{"formula": "TiV2Sn", "sg": "Ama2", "xc": "DFT-PBEsol", "remark": "without LO-TO splitting", "top optical phonon [cm-1]": 283}